Computed values

Calculations on OsTaGe (Pnma) with the learned potential PET-MAD yield an E(lowest other structure found) − E(crystal) from an ML potential at its own optimized geometries of -41 meV per atom.